Computed values

[SevenNet-0 (machine-learned potential)] monoclinic Mg4Zr4NiPd7 (Cm): E_form = -0.61 eV per atom